compound & case & theory & remark & result \\
\hline
hydroxylated α-Al2O3(1-102), with 4.1 terminal OH and 4.1 bridging OH per nm², after adsorbing 1.6 HCl per nm² & reaction HCl(g) → HCl(surface, split or whole), 1.22 nm² cell & HSE06//r2SCAN+rVV10 & not checked against measurements; the starting surface has a lower form & integral reaction energy at this coverage, averaged from zero coverage -2.00 eV; avg. reaction energy, initial coverage 0.8 nm⁻², final coverage as stated -1.98 eV \\
Ir(111) slab, initially bare, with O surface coverage of 7.9 atoms per square nanometre & reaction 1/2 O2(g) → O(surface), 0.76 nm² cell & RPBE//r2SCAN+rVV10 & r2SCAN+rVV10 missed its lab check & integral reaction energy at this coverage, averaged from zero coverage -1.21 eV; avg. reaction energy, initial coverage 5.2 nm⁻², final coverage as stated -0.96 eV \\
initially bare rutile SnO2(110), after replacing 0.8 O per nm² by S & reaction O(surface) + 1/2 S2(g) → S(surface) + 1/2 O2(g), 1.29 nm² cell & HSE06//r2SCAN+rVV10 & not checked against measurements; sensitive to the slab's thickness & integral reaction energy at this coverage, averaged from zero coverage 0.92 eV \\
initially unpassivated silicon (111), 2×2 adatom model with rest atoms, after adsorbing 10.4 iodine atoms per nm² & reaction 1/2 I2(g) → I(surface), 1.53 nm² cell & HSE06//r2SCAN+rVV10 & r2SCAN+rVV10 missed its lab check on metals; a rebuilt layer, which a real surface needn't reach & integral reaction energy at this coverage, averaged from zero coverage -1.05 eV; avg. reaction energy, initial coverage 7.8 nm⁻², final coverage as stated 0.17 eV \\
fluorinated hexagonal La$_2$O$_3$(0001) with F in a reconstructed form, after substituting 2 F for each of 3.3 O per nm² & reaction O(surface) + F2(g) → 2 F(surface) + 1/2 O2(g), 1.20 nm² cell & HSE06//r2SCAN+rVV10 & not checked against measurements; a rebuilt layer, which a real surface needn't reach; the slab may be too thin & integral reaction energy at this coverage, averaged from zero coverage -5.32 eV \\
F-covered ZrN(100) at a coverage of 19.1 F atoms/nm², starting from the clean surface & reaction F(g) → F(surface), 0.84 nm² cell & r2SCAN+rVV10 & not checked against measurements; a rebuilt layer, which a real surface needn't reach; the slab may be too thin & integral reaction energy at this coverage, averaged from zero coverage -5.45 eV \\
Br-for-H exchanged 4H-SiC(0001) (9.2 per nm²) starting from one H on every top Si & reaction H(surface) + HBr(g) → Br(surface) + H2(g), 0.98 nm² cell & HSE06//r2SCAN+rVV10 & r2SCAN+rVV10 missed its lab check on metals; a rebuilt layer, which a real surface needn't reach; on the hexagonally stacked one of this polytype's two terraces & integral reaction energy at this coverage, averaged from zero coverage -0.03 eV; avg. reaction energy, initial coverage 6.1 nm⁻², final coverage as stated 0.80 eV \\
clean CoSi$_2$(111) (Si-Co-Si trilayer at the surface) after uptake of 3.6 N/nm² & reaction N(g) → N(surface), 1.10 nm² cell & r2SCAN+rVV10 & not checked against measurements; a rebuilt layer, which a real surface needn't reach; this coverage is unstable against its neighbours, or a lower structure was missed & integral reaction energy at this coverage, averaged from zero coverage -5.29 eV \\
Ru(10$\bar{1}$0) slab, initially bare, with Cl surface coverage of 6.5 atoms per square nanometre & reaction 1/2 Cl2(g) → Cl(surface), 0.92 nm² cell & RPBE//r2SCAN+rVV10 & r2SCAN+rVV10 missed its lab check; r2SCAN+rVV10's magnetism here may be an artefact & integral reaction energy at this coverage, averaged from zero coverage -1.94 eV; avg. reaction energy, initial coverage 4.4 nm⁻², final coverage as stated -1.37 eV \\
siloxane-bridged (0001) surface of α-quartz SiO$_2$, initially bare, after substitution of 2 Cl for each of 4.9 O atoms per nm² & reaction O(surface) + 2 HCl(g) → 2 Cl(surface) + H2O(g), 1.44 nm² cell & RPA@PBEsol//r2SCAN+rVV10 & not checked against measurements; a rebuilt layer, which a real surface needn't reach & integral reaction energy at this coverage, averaged from zero coverage -0.14 eV \\
rearranged form of bare monoclinic ZrO2(001), after replacing 0.9 O per nm² by S & reaction O(surface) + 1/2 S2(g) → S(surface) + 1/2 O2(g), 1.07 nm² cell & RPBE//r2SCAN+rVV10 & not checked against measurements & integral reaction energy at this coverage, averaged from zero coverage 1.52 eV \\
Nb(110) slab, initially bare, with I surface coverage of 9.8 atoms per square nanometre & reaction HI(g) → I(surface) + 1/2 H2(g), 0.92 nm² cell & r2SCAN+rVV10 & this method missed its lab check; a rebuilt layer, which a real surface needn't reach & integral reaction energy at this coverage, averaged from zero coverage -2.15 eV \\